First-principles data

Formula; Case; Theory; Remark; ¹¹⁵In quadrupolar coupling constant C_Q [MHz]; ηQ
a-InGaZnO₄ obtained at a quenching rate of 270 K ps⁻¹; "In atom (with a share of the trapped electrons; neighbours O at 2.08, 2.14, 2.26, 2.31 and 2.51 Å; nearest metal Zn at 2.89 Å; 1.88 Å from the defect) at an O vacancy (charge 0; the missing O was bonded to 2 In and 2 Zn; nearest metals Zn at 1.5 Å, Zn at 1.9 Å, In at 1.9 Å, In at 2.4 Å and Ga at 3.5 Å)"; HSE06 on r2SCAN geometries; "such values missed their lab check, which had only other elements; a learned potential made the glass"; 329; 0.68